Calculated properties

3C-SiC (F-43m, cubic), defect pair of Al replacing Si and B replacing Si (Al_Si–B_Si), 3C host, defect with charge -1 and Cs point-group symmetry by RPBE at r2SCAN's lattice -> ⟨d(B–C)⟩ over 3 C neighbors of the defect B 1.718 Å
bare (0001)-oriented cobalt surface, ordered monolayer of the alcohol C18H38O (R-OH → RO* + ½ H2, R = octadecyl), surface density 4.76 molecules per nm², 1 in each cell by rev-vdW-DF2 (remark: this kind of calculation missed its lab check; such tilts were far too large) -> angle between the chain axis and the surface normal 35 degrees